Simulation summary

Ti₂BiS (space group R3m) | r²SCAN | total DOS at the Fermi energy calculated with SOC 0.78 per eV per atom
Sr₂Au₃Ga₄Ge (space group P4̄m2) | r²SCAN | total DOS at the Fermi energy calculated with SOC 0.41 per eV per atom